We ran r2SCAN meta-GGA on the (010) surface plane of monoclinic NpLi2Na2O5 (Cm) (9.0 Å thick film) and found that its ionization potential is 3.80 eV.
We ran HISS on an isolated sheet of rhombohedral YBr3 (R-3) (N = 3 layers) and found that its ionization potential is 8.74 eV.
When a sheet of MgMn2O8 (P-3m1) (1 layer) is calculated with mTASK, the ionization potential is 8.86 eV.
We ran r2SCAN meta-GGA on the (110) surface plane of cubic ZrNH (F-43m) (7.0 Å thick film) and found that its ionization potential is 4.51 eV.